DFT results

When tetragonal LiCuFeF$_{4}$ [P4$_{1}$22] is calculated with r2SCAN, the largest spin moment on one atom is 3.710 μB.